{"formula": "In₅Ga₃Sb₈", "sg": "C2/m", "xc": "DFT-LDA", "density of electronic states g(E) within roughly 0.4 eV on either side of the Fermi level [states/eV per atom]": 0.586}
{"formula": "Ba₃ScAl₂O₉", "sg": "P3̄m1", "case": "keeping the Ba₃ScFe₂O₉ lattice", "xc": "r2SCAN meta-GGA", "density of electronic states g(E) within roughly 0.4 eV on either side of the Fermi level [states/eV per atom]": 0.839}
{"formula": "Re₃Ge", "sg": "I4/mmm", "case": "keeping the Mn₃Ge lattice", "xc": "r²SCAN-L", "density of electronic states g(E) within roughly 0.2 eV on either side of the Fermi level [states/eV per atom]": 0.840, "average band velocity magnitude at EF [10⁵ m/s]": 5.184}
{"formula": "ZrNi₄Sb", "sg": "F4̄3m", "case": "(001) in-plane biaxial strain of -1.2%", "xc": "PET-OMat-S (machine-learned potential)", "energy relative to the unstrained structure [meV atom⁻¹]": 1.467, "avg. in-plane stress (+ = tension) [GPa]": -1.397}
{"formula": "Ba₂SiTeSe₃", "sg": "P2₁/m", "xc": "DFT (PBEsol)", "cell volume per atom [Å³ per atom]": 30.8}
{"formula": "Y₄PSe₂S", "sg": "P2/m", "xc": "WC", "ΔEf [eV/atom]": -1.96}
{"formula": "FeNb₂S₆", "sg": "Cm", "case": "ε_[010] = -0.8%, uniaxial", "xc": "MS0", "remark": "doubtful", "hole eff. mass (directional harmonic avg.) [m₀]": 1.823}
{"formula": "Fe5Al6", "sg": "Immm", "xc": "PET-OMat-S (machine-learned potential)", "cell volume per atom [Å³ per atom]": 12.9}
{"formula": "wurtzite magnesium monosulfide", "case": "starting prototype: wurtzite", "expt.": "MgS (Fm-3m): bulk modulus = 78.9 GPa", "xc": "r2SCAN meta-GGA", "B0 [GPa]": 61}
{"formula": "C₆H₅BrN₂", "sg": "P1̄", "xc": "r²SCAN+D4", "theoretical Eg [eV]": 2.19}
{"formula": "AgIn2AsS4", "sg": "Pmn21", "xc": "r2SCAN meta-GGA", "density ρ [g/cm3]": 4.600, "mean nearest-neighbour (NN) spacing [Å]": 2.401, "cell parameter a [Å]": 8.460, "b [Å]": 8.535, "lattice constant c [Å]": 5.406, "⟨dNN⟩ (In site, 4-fold coordination) [Å]": 2.612}
{"formula": "C₂₀F₁₄N₄", "sg": "P1̄", "case": "at p = 3 GPa", "xc": "PBEsol+D3(BJ)", "remark": "doubtful", "effective mass of electrons [m₀]": 3.35}
{"formula": "GaAl4As5", "sg": "I-4m2", "case": "+2% uniaxial strain along [110]", "xc": "HSE06 hybrid DFT", "remark": "doubtful", "effective mass of electrons [m₀]": 0.32}
{"formula": "Ga₄Al₄P₅As₃", "sg": "Pmm2", "case": "at p = 8 GPa", "xc": "PBE0", "threshold energy for strong absorption (10 per micrometer) [eV]": 4.265, "R at 589 nm [%]": 23.75, "refractive index at 589 nm": 2.901, "extinction coefficient κ (λ = 589 nm)": 0.000, "refractive index at 193 nm": 2.723}
{"formula": "Mo₂Cu₃", "sg": "P4/nmm", "case": "keeping the Ta₂Cu₃ lattice", "xc": "DFT (PBEsol)", "remark": "doubtful", "R at 589 nm [%]": 57.30, "refractive index at 589 nm": 2.959, "extinction coefficient κ (λ = 589 nm)": 3.471}
{"formula": "Be₅STe₄", "sg": "Imm2", "xc": "DFT (PBEsol)", "effective mass of electrons [m₀]": 0.37}